Computed values

1. ordered AlSb$_{0.6}$As$_{0.4}$ (Cm): DD-RSH-CAM calculated direct gap E$_g$,dir 1.993 eV
2. Ra2YBiO6 (C2/m): r²SCANh+SOC calculated direct gap E$_g$,dir 3.504 eV